First-principles data

r2SCAN+rVV10 shifted to the HSE06 gap gives orthorhombic Sr3SeS2 in Immm a refractive index for 589 nm light polarised parallel to the a-axis of 2.20, a refractive index for 589 nm light polarised parallel to the b-axis of 2.19 and an index of refraction for c-polarized light (589 nm) of 2.20. r2SCAN shifted to the HSE06 gap gives SrAgVO4 in P21/m a refractive index at 589 nm for light polarized at 50° to a of 2.02, a refractive index for 589 nm light polarised parallel to the b-axis of 2.03 and a refractive index at 26° from [001] at a wavelength of 589 nm of 2.09. r2SCAN shifted to the HSE06 gap gives hexagonal manganese vanadium sulfide MnV4S8 in P6_3/mmc an ordinary refractive index at 589 nm of 3.91 and an index of refraction for c-polarized light (589 nm) of 3.59. r2SCAN+rVV10 shifted to the HSE06 gap gives triclinic C22H32N12O10Zn in P-1 a refractive index for 589 nm light polarised at an angle of 50° to the b-axis of 1.51, a refractive index at 37° from [001] at a wavelength of 589 nm of 1.89 and a refractive index at 589 nm for light polarized at 45° to a of 1.98. r2SCAN+rVV10 shifted to the HSE06 gap gives orthorhombic potassium yttrium cadmium selenide KYCdSe3 in Cmcm a refractive index for 589 nm light polarised parallel to the a-axis of 2.53, a refractive index for 589 nm light polarised parallel to the b-axis of 2.41 and an index of refraction for c-polarized light (589 nm) of 2.55. r2SCAN+rVV10 shifted to the HSE06 gap predicts that monoclinic rubidium protactinium plutonium selenide Rb2PaPu2Se6 in C2/m has a refractive index approximately perpendicular to (001) at a wavelength of 589 nm of 2.06, a refractive index for 589 nm light polarised parallel to the b-axis of 2.36 and a refractive index at 589 nm for light polarized at 3° to a of 2.62. r2SCAN+rVV10 shifted to the HSE06 gap gives triclinic C12H10Eu2O16 in P-1 a refractive index at 589 nm for light polarized at 40° to a of 1.63, a refractive index at 13° from [001] at a wavelength of 589 nm of 1.78 and a refractive index for 589 nm light polarised at an angle of 34° to the b-axis of 1.91. r2SCAN+rVV10 shifted to the HSE06 gap predicts that CsZn2ScBr8 in R-3 has an ordinary refractive index at 589 nm of 1.96 and an index of refraction for c-polarized light (589 nm) of 1.97. r2SCAN+U+rVV10 shifted to the HSE06 gap gives triclinic iron bromide FeBr3 in P1 a refractive index for 589 nm light polarised parallel to the a-axis of 2.07, a refractive index at 47° from [001] at a wavelength of 589 nm of 2.24 and a refractive index for 589 nm light polarised at an angle of 34° to the b-axis of 2.37. r2SCAN shifted to the HSE06 gap predicts that monoclinic gallium niobium oxide GaNbO4 in P2/c has a refractive index for 589 nm light polarised parallel to the b-axis of 2.16, a refractive index at 589 nm for light polarized at 19° to a of 2.25 and a refractive index at 18° from [001] at a wavelength of 589 nm of 2.30. r2SCAN shifted to the HSE06 gap predicts that orthorhombic RhO(OH) in Pmn2_1 has a refractive index for 589 nm light polarised parallel to the a-axis of 2.75, a refractive index for 589 nm light polarised parallel to the b-axis of 2.82 and an index of refraction for c-polarized light (589 nm) of 2.94. r2SCAN shifted to the HSE06 gap gives triclinic cerium hafnium oxide CeHf7O16 in P-1 a refractive index at 38° from [001] at a wavelength of 589 nm of 2.08, a refractive index at 589 nm for light polarized at 39° to a of 2.13 and a refractive index for 589 nm light polarised at an angle of 37° to the b-axis of 2.15. r2SCAN shifted to the HSE06 gap predicts that monoclinic Rb3Cd2SbO6 in C2/m has a refractive index along c* at a wavelength of 589 nm of 1.88, a refractive index for 589 nm light polarised parallel to the b-axis of 1.95 and a refractive index for 589 nm light polarised parallel to the a-axis of 1.95. r2SCAN+rVV10 shifted to the HSE06 gap gives C28H26N2O4Ti in C2 a refractive index for 589 nm light polarised parallel to the b-axis of 1.80, a refractive index at 30° from [001] at a wavelength of 589 nm of 1.84 and a refractive index at 589 nm for light polarized at 21° to a of 1.96. r2SCAN+rVV10 shifted to the HSE06 gap predicts that orthorhombic ordered Mg0.5Cd0.5Te0.5Se0.5 in I2_12_12_1 has a refractive index for 589 nm light polarised parallel to the a-axis of 2.60, a refractive index for 589 nm light polarised parallel to the b-axis of 2.60 and an index of refraction for c-polarized light (589 nm) of 2.59. r2SCAN shifted to the HSE06 gap predicts that triclinic Cu2Zn3(AsO4)4 in P1 has a refractive index for 589 nm light polarised at an angle of 20° to the b-axis of 1.92, a refractive index at 589 nm nearly parallel to a* of 2.44 and a refractive index at 30° from [001] at a wavelength of 589 nm of 3.17. r2SCAN+rVV10 shifted to the HSE06 gap predicts that rhombohedral lithium yttrium neptunium telluride Li3Y3NpTe8 in R-3m has an ordinary refractive index at 589 nm of 3.29 and an index of refraction for c-polarized light (589 nm) of 2.96. r2SCAN+U shifted to the HSE06 gap gives monoclinic ordered Sr0.25Ca0.75VO3 in Pm a refractive index for 589 nm light polarised parallel to the b-axis of 2.48, a refractive index at 16° from [001] at a wavelength of 589 nm of 2.98 and a refractive index at 589 nm for light polarized at 16° to a of 3.09. r2SCAN+rVV10 shifted to the HSE06 gap predicts that monoclinic thallium chromium sulfide Tl3CrS3 in P2_1/m has a refractive index for 589 nm light polarised parallel to the b-axis of 3.88, a refractive index at 21° from [001] at a wavelength of 589 nm of 4.11 and a refractive index at 589 nm for light polarized at 22° to a of 4.18. r2SCAN+rVV10 shifted to the HSE06 gap gives C17H16AgClN2 in P-1 a refractive index at 39° from [001] at a wavelength of 589 nm of 1.75, a refractive index for 589 nm light polarised at an angle of 55° to the b-axis of 1.83 and a refractive index at 589 nm for light polarized at 36° to a of 1.89. r2SCAN shifted to the HSE06 gap + spin-orbit coupling predicts that monoclinic potassium sodium thallium iodide KNa2TlI4 in P2/m has a refractive index for 589 nm light polarised parallel to the a-axis of 2.06, a refractive index for 589 nm light polarised parallel to the b-axis of 2.06 and a refractive index along c* at a wavelength of 589 nm of 2.11. r2SCAN shifted to the HSE06 gap + spin-orbit coupling predicts that orthorhombic CaBi2(O2)(PO4)2 in Fdd2 has a refractive index for 589 nm light polarised parallel to the a-axis of 2.15, a refractive index for 589 nm light polarised parallel to the b-axis of 2.04 and an index of refraction for c-polarized light (589 nm) of 2.01. r2SCAN+U shifted to the HSE06 gap gives monoclinic LiCrGe2O6 in C2/c a refractive index approximately perpendicular to (001) at a wavelength of 589 nm of 1.83, a refractive index for 589 nm light polarised parallel to the b-axis of 1.85 and a refractive index at 589 nm for light polarized at 8° to a of 1.86. r2SCAN shifted to the HSE06 gap predicts that rhombohedral LiHF2 in R-3m has an ordinary refractive index at 589 nm of 1.33 and an index of refraction for c-polarized light (589 nm) of 1.42. In experiments on LiHF2 (R-3m), the refractive index is 1.319 (at 589 nm, middle principal value).